DFT results

r²SCAN gives O32 W1 Y15 in Cm (remark: the magnetic order is undecided) a magnetization M of 0.02 μB/atom.
r2SCAN+rVV10 predicts that Ca1 Se4 Tb2 in P2/m (remark: 4f moments left out) has a magnetization M of 0.00 μB/atom.
r²SCAN predicts that Cs8Cd7In8WF48 in Cm (remark: the magnetic order is undecided) has a magnetization M of 0.04 μB/atom.
r²SCAN predicts that lammerite (Cu3(AsO4)2) in P21/c has a magnetization M of 0.00 μB/atom.
r2SCAN+U gives ZnWO4 in P2/c a magnetization M of 0.00 μB/atom.
r2SCAN+U gives Mo3 O6 V1 in R3 a magnetization M of 0.10 μB/atom.
r2SCAN+U predicts that Y7Cu16FeO32 in C2 (remark: the magnetic order is undecided) has a magnetization M of 0.05 μB/atom.
r²SCAN gives Ca4Rh7Sb6 in Im-3m a magnetization M of 0.00 μB/atom.
r²SCAN predicts that C2 Ta1 V2 in R-3m has a magnetization M of 0.00 μB/atom.
r2SCAN+rVV10 gives Cs3 H1 Se2 in P2$_1$/c a magnetization M of 0.00 μB/atom.
r²SCAN predicts that AlGeO3 in P-31m has a magnetization M of 0.00 μB/atom.
r²SCAN predicts that Al1 Mg1 Pd1 in Imma has a magnetization M of 0.00 μB/atom.